{"formula": "KSrFeCmO6", "sg": "F-43m", "xc": "r²SCAN+U", "unscreened plasma frequency [eV]": 0.27, "rms band velocity at the Fermi level [×10⁵ m/s]": 1.21, "resistivity–mean free path product (ρλ) [×10⁻¹⁶ Ω m²]": 934, "spin polarization of the current [%]": 100}